DFT results

[DFT-LDA] Li₂CdPbBr₆ (space group R3): hole mass (harmonic mean over directions) = 1.312 m_e